Computed values

Mn2Ge (P63/mmc, No. 194), (11-20) slab by DFT-r2SCAN → work function Φ 4.27 eV
SrCa3Ru4O12 (Pm, No. 6) by DFT-r2SCAN → formation enthalpy -2.07 eV atom⁻¹
U2PN2 (P-3m1, No. 164) by DFT-r2SCAN → net spin moment 0.60 Bohr magnetons per atom
K2Ag3Pb2O6 (P-31m) by DFT-r2SCAN → formation enthalpy -0.90 eV atom⁻¹